DFT results

an isolated pair of neutral Rb and Hf atoms, lowest electronic state found, classical scattering by the repulsive part of the potential, by centre-of-mass energy by scalar-relativistic PBE0 (remark: not checked against measurements) -> transport cross section at 100 eV 5.16 Å², transport cross section at 300 eV 3.22 Å², transport cross section at 1000 eV 1.79 Å², transport cross section at 3000 eV 0.995 Å²
reaction Si(CF3)Cl2(g) → SiCl2(g) + CF3(g) by PBE0-D3(BJ)//ωB97X-D3(BJ) (remark: not checked against measurements) -> dissociation energy at 0 K 1.74 eV
conversion of surface-bound SiH4 to surface-bound SiH3 and one H adatom on Rh(111) with acac preadsorbed at an areal density of 1.3 nm⁻², 1.57 nm² cell, acac: acetylacetonate by optB88-vdW//rev-vdW-DF2 (remark: the same calculation in rev-vdW-DF2 missed its lab check on clean surfaces' barriers; it may split as it lands; the path may rise further; only an estimate, as no saddle converged; further bonds break past the saddle) -> E_TS − E_IS, with the adsorbed reactant as initial state 0.00 eV
bare Si(100) in the p(2×2) buckled-dimer reconstruction, surface Si atom (bonded to 3 Si, and to Pt of the adsorbate; 0.2 Å below the adsorbate-free surface's top heavy atom) beside intact adsorbed Pt(MeCp)Me3, coverage 0.85 per nm² by HSE06 ΔSCF on r2SCAN+rVV10 geometries (remark: its lab check passed, but had no case like this; partly dissociated, with a bond stretched by over 18%; at best metastable, as a reacted form is lower) -> BE(Si 2p3/2) relative to E_vac of the surface prior to adsorption (single-line experimental calibration) 103.94 eV, silicon 2p3/2 core-electron binding energy shift (ΔCEBE) from the same level in the substrate -0.36 eV
GaN (gallium nitride) (P63mc, no. 186), cleavage fracture on (11-20) planes, wurtzite structure, cut between atomic planes 1.59 Å apart, with Ga and N outermost on both sides by r²SCAN (remark: not checked against measurements) -> ideal work of separation to form two surfaces relaxed with (1×1) periodicity 3.89 J/m^2, ideal work of separation W_sep to create two unrelaxed surfaces 4.81 J/m^2, critical cleavage stress σ_c for rigid separation 38.5 GPa, crack opening at the maximum of the traction–separation curve 0.49 Å, rigid decohesion energy per bond crossing the cleavage plane 2.15 eV
amorphous 1:2:1 indium-gallium-zinc oxide, In atom (bonded to 5 O; to 6 O without the defect; 2.50 Å from the defect) at an O vacancy holding two H (charge +2; as one H on metal and a hydroxyl; the missing O was bonded to 2 In, 1 Ga and 1 Zn; nearest metals Zn at 2.0 Å, Ga at 2.1 Å, In at 2.5 Å, In at 2.9 Å and Ga at 3.2 Å) by HSE06 on r2SCAN geometries (remark: such values missed their lab check, which had only other elements; a learned potential made the glass) -> ¹¹⁵In NMR quadrupolar coupling parameter C_Q -451 MHz
HBr/hydroxylated m-HfO2(-111), OH density 2.3 nm⁻² terminal and 2.3 nm⁻² bridging, coverage 0.76 per nm², reacted: split into Br (on Hf) and H (on O), 1 Br-H bond opened by r2SCAN+rVV10 (remark: not checked against measurements; other products may be lower) -> E_ads for reactive adsorption from the gas phase (negative if exothermic) -1.86 eV
a single Ag adatom on two layers of pseudomorphic Ag on W(110) by RPBE (remark: not checked against measurements; a lower route may have been missed; probably depends on the cell's size; the added element's arrangement is assumed) -> minimum activation energy for surface diffusion by hopping 0.122 eV
InGaZnO4 (amorphous), O atom (bonded to 1 In and 2 Ga; 3.79 Å from the defect) at an O vacancy (charge 0; the missing O was bonded to 3 In and 1 Ga; nearest metals Ga at 1.8 Å, In at 2.0 Å, In at 2.3 Å, In at 2.6 Å and Ga at 3.6 Å) by r²SCAN (remark: not checked against measurements; a learned potential made the glass; it may ionize in a larger cell; with the core hole its sign may differ) -> O 1s BE shift (initial state only) vs. mean O BE of the defect-free film 0.13 eV, defect-induced initial-state shift in the O 1s binding energy of the same atom 0.01 eV
4H-silicon carbide, C_Si–H_i, 4H polytype, charge -1, on the Si site with 4 C at 1.88 to 1.89 Å, atom: C with 1 H at 1.11 Å and 3 C at 1.62 to 1.63 Å, part of the defect by PBEsol ΔSCF on r2SCAN geometries (remark: such values missed their lab check; it made C-H's shift too negative) -> C 1s XPS chemical shift vs. the mean of all carbon sites in the defect-free crystal 1.08 eV
gas-phase dissociation Al(nBu)Cl2 → Al(nBu)Cl + Cl by CCSD(T)//ωB97X-D3(BJ) (remark: not checked against measurements) -> dissociation energy at 0 K 5.13 eV
the gas-phase reaction CoF → Co + F by ωB97M-V//PBE0-D3(BJ) (remark: unsure, as CCSD(T) disagrees; spin-contaminated) -> bond dissociation enthalpy at 298 K 416.7 kJ/mol, ΔG_r at 298 K and 1 bar 385 kJ/mol, ΔG_r at 500 K and 1 bar 363 kJ/mol, ΔG_r at 700 K and 1 bar 341 kJ/mol
CCHC(C)CH(C)O* → CCHC(C)CHO* + C* on Ru(10-11) by harmonic transition-state theory on rev-vdW-DF2 (remark: this method missed its lab check on barriers) -> log10(k_1/s⁻¹), forward step, T = 200 °C 8.4, log10(k_1/s⁻¹), forward step, T = 300 °C 9.3, log10(k_1/s⁻¹), forward step, T = 400 °C 9.9, log10 of the reverse rate constant in s⁻¹ at 300 °C, per site at unit coverages -0.7
step in which surface-bound Al(N(CH3)2)2 and RhF6 react to leave Al(N(CH3)2)2F and RhF5 bound to the (110) face of RhAl terminated by aluminum and rhodium by r2SCAN+rVV10//rev-vdW-DF2 (remark: this method puts whole depositions too far uphill) -> reaction energy for separately adsorbed reactants and products -4.36 eV
Ta (Im-3m), free-standing 0.44 nm diameter [110] nanowire, 4 atoms per repeat by r²SCAN (remark: not checked against measurements; magnetic here, unlike the bulk, perhaps spuriously) -> formation energy per atom relative to the parent bulk crystal at 0 K 2.968 eV atom⁻¹, excess energy normalized by the nominal surface area at 0 K 2.91 J/m^2
gaseous Fe(C4H6), name: (butadiene)iron by ωB97X-D3(BJ) -> ZPE 2.335 eV
MoSi2 (molybdenum disilicide) (I4/mmm, no. 139), C11b structure, in tension along [110], other stresses relaxed by r²SCAN -> d(Mo–Si) of the most stretched bond at tensile strain ε = 0% 2.605 Å, d(Mo–Si) of the most stretched bond at tensile strain ε = 1% 2.623 Å, d(Mo–Si) of the most stretched bond at tensile strain ε = 2.5% 2.651 Å, d(Mo–Si) of the most stretched bond at tensile strain ε = 5% 2.699 Å, d(Mo–Si) of the most stretched bond at tensile strain ε = 7.5% 2.748 Å, d(Mo–Si) of the most stretched bond at tensile strain ε = 10% 2.797 Å
tetragonal SnO2 (P42/mnm) with 4.17% of the Sn atoms replaced by Hf (1.1×10²¹ cm⁻³), periodic array of neutral dopants, at the undoped r2SCAN lattice, no spin-orbit coupling by TASK on r2SCAN geometries (remark: the same calculation in HSE06 missed its lab check) -> computed bandgap shift upon doping, measured between the host-like band edges 0.161 eV
CuAl2 (I4/mcm), Ru on Cu's site by r²SCAN (remark: not checked against measurements) -> formation energy relative to the most stable Ru site in the extreme Cu-rich limit, where a native defect has zero formation energy 0.00 eV, formation energy relative to the most stable Ru site in the extreme Al-rich limit, where a native defect has zero formation energy 0.00 eV, formation energy above that of the most favorable Ru site, for chemical potentials at the middle of their allowed range 0.00 eV
one Sn atom on free-standing graphene with a six-atom hole (one ring) whose 6 rim atoms are replaced by N by r2SCAN+rVV10 (remark: this method missed its lab check) -> depth of the deepest binding site below the free-atom energy (positive if bound) 4.62 eV, E_f at the lowest-energy site (μ_Sn = bulk Sn) -1.23 eV, energy at the most stable site relative to an adatom on the pristine sheet -4.16 eV
amorphous In-Ga oxide (In:Ga = 1:1), Ga atom (bonded to 4 O at 1.80 to 1.92 Å), defect-free, quenched sample 1 by HSE06 on r2SCAN geometries (remark: such values missed their lab check; a learned potential made the glass) -> gallium-71 quadrupolar coupling C_Q -23.0 MHz
wurtzite AlN with 8.33% Yb on the cation sublattice, stress-free, one quasi-random Al44Yb4N48 cell, lowest unconstrained path found for polarization reversal in 48 formula units by HSE06 on r2SCAN+rVV10 geometries (remark: 4f levels left out) -> computed band-gap energy (at the transition state) 4.63 eV
lithium ad-atom on a free-standing single sheet of hexagonal BN by r2SCAN+rVV10 (remark: the conduction band edge is a weakly bound state; such values missed their lab check) -> donor ionization energy (+/0) 2.57 eV
amorphous Si3N4 with 4.3 NH2 and 4.3 NH per nm², band of the N-H stretch of hydrogen-bonded NH bonded to two Si (2 modes per cell), 1.2 nm² cell by rev-vdW-DF2 (remark: not checked against measurements; one small patch, and a learned potential made the glass) -> integrated IR absorption intensity per cell, polarised along the surface normal 51 km/mol